Calculated properties

Crystal; System; Method; Remark; Smallest-magnitude principal value of the HFC tensor A(¹³⁹La) [MHz]; Principal ¹³⁹La hyperfine coupling of second-largest magnitude [MHz]; Eigenvalue of the ¹³⁹La hyperfine interaction tensor with the largest absolute value [MHz]
A-type La2O3; Hf_La–V_La pair, charge -3, spin 1/2, about C1 symmetry, nucleus: La with 7 O at 2.32 to 2.76 Å, 3.86 Å from the atom with the most spin; HSE06; "not fully relaxed; probably depends on the cell's size; the isotropic part lacks core polarization"; 20.5; 21.3; 21.9